DFT results

Within HSE06+BSE, ZnBeS$_{2}$ in P$\bar{4}$m2, no. 115 (+3% uniaxial strain along [001], other dimensions held) is found to have a refractive index at 589 nm with excitons of 2.581. Within PBEsol, Bi$_{2}$Be$_{2}$LiNa in P$\bar{3}$m1, no. 164 (remark: without LO-TO splitting) is found to have a highest zone-center phonon frequency of 433 cm-1. Be$_{4}$TeS$_{3}$ in Pm, no. 6 was studied in LDA, where its calculated smallest direct gap equals 2.738 eV. Within HSE06, GaInAg$_{2}$F$_{6}$ in C2/m, no. 12 (on the lattice of Ag2AuGaF6) is found to have a calculated smallest direct gap of 2.738 eV.